Computed values

[r²SCAN] chalcopyrite TlCuS2 in I-42d: relative energy of the α-NaFeO₂-type phase = 145 meV/atom
[r²SCAN] ZnBeSe2 in I-42d: relative energy of the α-NaFeO₂-type phase = 472 meV/atom
[r2SCAN+rVV10] InSbSn₂ in I-42d, tetragonal: relative energy of the α-NaFeO₂-type phase = 32 meV/atom
[r²SCAN] Ga2GeSe in I-42d: relative energy of the α-NaFeO₂-type phase = 289 meV/atom